According to B2GP-PLYP-D3(BJ)//ωB97X-D3(BJ), the gas-phase dissociative electron attachment e⁻ + IrCp(C2H4)2 → Ir(C2H4)2 + Cp⁻ (remark: not checked against measurements) has a thermodynamic energy threshold E_thr at 0 K of 2.19 eV.

At the CCSD(T)//ωB97X-D3(BJ) level, electron-attachment-induced dissociation of gaseous NbBr into Br⁻ and a neutral niobium atom (remark: not checked against measurements) shows a thermodynamic energy threshold E_thr at 0 K of 0.63 eV.